A bromine dopant on a sulfur site (Br(S)) in cesium dysprosium sulfide CsDyS4 (P4/nbm, no. 125) (in the growth that favours it most) was studied in r2SCAN+rVV10 with HSE06 band edges, where its energy of formation for net charge +1 with the electron chemical potential at the VBM equals 1.61 eV, its energy of formation for net charge 0 with the electron chemical potential at the VBM equals 2.08 eV and its energy of formation for net charge -1 with the electron chemical potential at the VBM equals 2.82 eV.